Simulation summary

We ran r2SCAN on interstitial H in TaZn2P3 (space group Cmc21) and found that its binding energy Eb of one inserted H atom is -0.54 eV, its ΔV on adding one H atom is -0.6 Å3 and its change in total magnetic moment of the cell on adding one H atom is 1 Bohr magnetons.

When a H interstitial defect in V6Lu9C14 (space group C2/m) is calculated with r2SCAN, the binding energy Eb of one inserted H atom is 1.09 eV, the ΔV on adding one H atom is -1.2 Å3 and the change in total magnetic moment of the cell on adding one H atom is 0.00 Bohr magnetons.

When interstitial H in Tm6Ni3Zn2 (space group I4/mmm) is calculated with r2SCAN (remark: 4f moments left out), the binding energy Eb of one inserted H atom is 1.14 eV, the ΔV on adding one H atom is 1.2 Å3 and the change in total magnetic moment of the cell on adding one H atom is -0.48 Bohr magnetons.

We ran r2SCAN on interstitial H in IrSnSb (space group F-43m) and found that its binding energy Eb of one inserted H atom is -0.87 eV, its ΔV on adding one H atom is 5.7 Å3 and its change in total magnetic moment of the cell on adding one H atom is 0.00 Bohr magnetons.

When a H interstitial defect in ZnNi2Si (space group Fm-3m) is calculated with r2SCAN (remark: in a cell of 16 atoms), the binding energy Eb of one inserted H atom is -1.19 eV and the ΔV on adding one H atom is 5.1 Å3.

We ran r2SCAN on a H interstitial defect in Mo4TaHf3C8 (space group P6_3/mmc) and found that its binding energy Eb of one inserted H atom is -1.33 eV and its ΔV on adding one H atom is 2.5 Å3.

We ran r2SCAN on interstitial H in Dy2NiSi6 (space group Cmce) (remark: 4f moments left out) and found that its binding energy Eb of one inserted H atom is -0.31 eV, its ΔV on adding one H atom is 0.8 Å3 and its change in total magnetic moment of the cell on adding one H atom is 0.00 Bohr magnetons.

When a H interstitial defect in Ti2HfB6 (space group R-3m) is calculated with r2SCAN, the binding energy Eb of one inserted H atom is -1.59 eV, the ΔV on adding one H atom is 2.0 Å3 and the change in total magnetic moment of the cell on adding one H atom is 0.00 Bohr magnetons.

We ran r2SCAN on a H interstitial defect in GaNi16Si31 (space group R3m) and found that its binding energy Eb of one inserted H atom is -0.85 eV, its ΔV on adding one H atom is 4.8 Å3 and its change in total magnetic moment of the cell on adding one H atom is 0.00 Bohr magnetons.

When interstitial H in Ti3Nb7B20 (space group Pmmm) is calculated with r2SCAN, the binding energy Eb of one inserted H atom is -2.20 eV, the ΔV on adding one H atom is 2.6 Å3 and the change in total magnetic moment of the cell on adding one H atom is 0.00 Bohr magnetons.

When a H interstitial defect in Ga2Ni12MnSb (space group I4/mmm) is calculated with r2SCAN, the binding energy Eb of one inserted H atom is 0.21 eV, the ΔV on adding one H atom is 1.5 Å3, the change in total magnetic moment of the cell on adding one H atom is -0.95 Bohr magnetons and the net moment loss −ΔM on addition of one H atom is 0.95 Bohr magnetons.

We ran r2SCAN on interstitial H in HfTi3N4 (space group I4/mmm) and found that its binding energy Eb of one inserted H atom is -2.14 eV, its ΔV on adding one H atom is 2.9 Å3 and its change in total magnetic moment of the cell on adding one H atom is 0.00 Bohr magnetons.

When interstitial H in TiCuGaGe (space group Pmmm) is calculated with r2SCAN, the binding energy Eb of one inserted H atom is -0.77 eV, the ΔV on adding one H atom is 4.7 Å3 and the change in total magnetic moment of the cell on adding one H atom is 0.00 Bohr magnetons.

We ran r²SCAN+rVV10 on a H interstitial defect in Mn2Hg29Li4Se32 (space group Cmm2) (remark: sensitive to the k-mesh) and found that its binding energy Eb of one inserted H atom is -0.80 eV.

We ran r2SCAN on interstitial H in Re9Al8Si10 (space group I4mm) and found that its binding energy Eb of one inserted H atom is -1.70 eV, its ΔV on adding one H atom is 3.5 Å3 and its change in total magnetic moment of the cell on adding one H atom is 0.00 Bohr magnetons.

When interstitial H in LaCo9Si4 (space group I4/mcm) is calculated with r2SCAN, the binding energy Eb of one inserted H atom is 0.20 eV, the ΔV on adding one H atom is 2.8 Å3, the change in total magnetic moment of the cell on adding one H atom is 0.67 Bohr magnetons and the net moment loss −ΔM on addition of one H atom is -0.67 Bohr magnetons.